Calculated properties

VMoCu₁₀ in C2/m
functional: DFT (r2SCAN)
remark: doubtful: the cell and its end members may not have kept one structure
energy of mixing from VCu5 and MoCu5 in the Cmmm structure: 9.696 meV/atom